Simulation summary

| formula | system | theory | remark | result |
|---|---|---|---|---|
| β-Si₃N₄(0001) surface terminated with 6.0 OH nm⁻² and 6.0 NH nm⁻² | reaction O-H* + HfCl4 → O-HfCl3* + HCl at a full inhibitor layer of bis(dimethylamino)dimethylsilane (bound by SiMe2(NMe2)2 + H* → SiC4H12N* + C2H7N; 2.0 per nm²), less one molecule per cell,, cell footprint 1.50 nm², gas pressure set to 10 Pa | transition-state theory on r²SCAN+rVV10 | not checked against measurements; from a constrained structure, not a true saddle; the slab has a lower form; with estimated vibrations | Arrhenius activation energy for reaction from the adsorbed state (250 °C) 1.51 eV; lg(A/s⁻¹) for the forward reaction of the adsorbed reactant, T = 250 °C 13.1; log10(k/s⁻¹) from the adsorbed state at 250 °C -1.4; base-10 logarithm of the reactive sticking coefficient, 250 °C -3.7 |
| HfO₂ (amorphous, 6.7 surface F per nm²) | reaction F* + SiMe3(NMe2) → NMe2* + SiMe3F (SiMe3(NMe2) = (dimethylamino)trimethylsilane), cell footprint 1.19 nm², gas pressure set to 10 Pa | transition-state theory on rev-vdW-DF2//r²SCAN+rVV10 | this method missed its lab check on sticking probabilities; one patch of a glass that a learned potential made; the slab has a lower form | Arrhenius activation energy for reaction from the adsorbed state (250 °C) 1.49 eV; log10(k/s⁻¹) from the adsorbed state at 250 °C -1.5; lg(k_rev/s⁻¹), T = 250 °C 6.1; base-10 logarithm of the reactive sticking coefficient, 250 °C -9.9 |
| bare W(110) | reaction HfCl4 → HfCl3* + Cl* at a full inhibitor layer of thiophene (bound by thiophene → C4H4S*; 2.7 per nm²), 1.48 nm² cell, gas at 10 Pa | transition-state theory on optB88-vdW//r²SCAN+rVV10 | not checked against measurements; from a constrained structure, not a true saddle; with estimated vibrations | Arrhenius activation energy for reaction from the adsorbed state (250 °C) 0.46 eV; log10(k/s⁻¹) from the adsorbed state at 250 °C 8.7; lg(k_rev/s⁻¹), T = 250 °C 12.1; log10 of the site-normalized forward reaction rate in s⁻¹ at 250 °C, treating the reaction as irreversible 2.1 |
| amorphous Al₂O₃ surface with an OH density of 7.2 nm⁻² | reaction [C4H10O3P]* + Mo(CO)6 → [C4H10O3P]Mo(CO)5* + CO at a full inhibitor layer of butylphosphonic acid (bound by BuPO3H2 + OH* → PC4H10O3* + H2O; 5.4 per nm²), cell footprint 1.11 nm², gas pressure set to 10 Pa | transition-state theory on HSE06-D3(BJ)//r²SCAN+rVV10 | not checked against measurements; a higher saddle may lie on the way; from a constrained structure, not a true saddle; one patch of a glass that a learned potential made; the constraint may raise the top; the reference layer relaxed to a lower form; the slab has a lower form; with estimated vibrations | Arrhenius activation energy for reaction from the adsorbed state (250 °C) 2.56 eV; log10(k/s⁻¹) from the adsorbed state at 250 °C -12.4; base-10 logarithm of the reactive sticking coefficient, 250 °C -25.3 |
| amorphous SiO₂ surface with an OH density of 4.1 nm⁻² | reaction O-H* + Hf(NMe2)4 → O-Hf(NMe2)3* + HNMe2 (Hf(NMe2)4 = tetrakis(dimethylamido)hafnium) at a full inhibitor layer of acetic acid (bound by AcOH + OH* → C2H3O2* + H2O; 3.4 per nm²), less one molecule per cell,, cell footprint 1.45 nm², gas pressure set to 10 Pa | transition-state theory on ωB97M-V//r²SCAN+rVV10 | not checked against measurements; from a constrained structure, not a true saddle; one patch of a glass that a learned potential made; the slab has a lower form; with estimated vibrations | Arrhenius activation energy for reaction from the adsorbed state (250 °C) 0.20 eV; log10(k/s⁻¹) from the adsorbed state at 250 °C 11.1; lg(k_rev/s⁻¹), T = 250 °C -3.3; base-10 logarithm of the reactive sticking coefficient, 250 °C -1.9 |
| amorphous TiO₂ surface with an OH density of 4.1 nm⁻² | reaction O-H* + Ti(NMe2)4 → O-Ti(NMe2)3* + HNMe2 (Ti(NMe2)4 = tetrakis(dimethylamido)titanium) at a full inhibitor layer of aniline (bound by aniline + OH* → C6H6N* + H2O; 2.7 per nm²), cell footprint 1.46 nm², gas pressure set to 10 Pa | transition-state theory on HSE06-D3(BJ)//r²SCAN+rVV10 | not checked against measurements; one patch of a glass that a learned potential made; the top may be a constrained point on the way into the layer; with estimated vibrations | Arrhenius activation energy for reaction from the adsorbed state (250 °C) 0.63 eV; log10(k/s⁻¹) from the adsorbed state at 250 °C 2.0; base-10 logarithm of the reactive sticking coefficient, 250 °C -5.3 |
| clean Ru(0001) | reaction MoO2Cl2 → MoO2Cl2* (between the inhibitors) at a full inhibitor layer of butanethiol (bound by BuSH → C4H9S* + ½ H2; 5.7 per nm²), less one molecule per cell,, cell footprint 1.57 nm², gas pressure set to 10 Pa | transition-state theory on rev-vdW-DF2//r²SCAN+rVV10 | not checked against measurements; from a constrained structure, not a true saddle; the adsorbed precursor is ionized, so this holds only at about one per cell; the top may be a constrained point on the way into the layer; with estimated vibrations | Arrhenius activation energy for reaction from the adsorbed state (400 °C) 0.54 eV; log10(k/s⁻¹) from the adsorbed state at 400 °C 8.1 |
| clean Mo(110) | reaction InMe3 → InMe2* + Me* (InMe3 = trimethylindium) at a full inhibitor layer of (dimethylamino)trimethylsilane (bound by SiMe3(NMe2) → SiC5H14N* + ½ H2; 2.0 per nm²), cell footprint 1.54 nm², gas pressure set to 10 Pa | transition-state theory on r²SCAN+rVV10 | not checked against measurements; from a constrained structure, not a true saddle; the inhibitors move aside, over an unknown barrier; the top may be a constrained point on the way into the layer; with estimated vibrations | Arrhenius activation energy for reaction from the adsorbed state (250 °C) 0.54 eV; lg(A/s⁻¹) for the forward reaction of the adsorbed reactant, T = 250 °C 11.1; log10(k/s⁻¹) from the adsorbed state at 250 °C 5.9; base-10 logarithm of the reactive sticking coefficient, 250 °C -6.6 |
| clean Cu(111) | reaction [C6H12S]H* + RuO4 → [C6H12S]ORuO2(OH)* at a full inhibitor layer of hexanethiol (bound by HexSH → C6H13S* + ½ H2; 6.1 per nm²), cell footprint 1.48 nm², gas pressure set to 10 Pa | transition-state theory on r²SCAN+rVV10 | not checked against measurements; from a constrained structure, not a true saddle; the top may be a constrained point on the way into the layer; with estimated vibrations | Arrhenius activation energy for reaction from the adsorbed state (250 °C) 1.53 eV; lg(A/s⁻¹) for the forward reaction of the adsorbed reactant, T = 250 °C 12.1; log10(k/s⁻¹) from the adsorbed state at 250 °C -2.7; base-10 logarithm of the reactive sticking coefficient, 250 °C -11.5 |
| Cu₂O(100) with 5.6×10¹⁴ cm⁻² bridging OH (copper native oxide model) | reaction pyridine → C5H4N* + H* (by C-H scission), cell footprint 1.43 nm², gas pressure set to 10 Pa | transition-state theory on r²SCAN+rVV10 | this method missed its lab check on sticking probabilities | Arrhenius activation energy for reaction from the adsorbed state (250 °C) 1.48 eV; lg(A/s⁻¹) for the forward reaction of the adsorbed reactant, T = 250 °C 12.7; log10(k/s⁻¹) from the adsorbed state at 250 °C -1.5; lg(k_rev/s⁻¹), T = 250 °C 1.6; log10 of the site-normalized forward reaction rate in s⁻¹ at 250 °C, treating the reaction as irreversible -7.0 |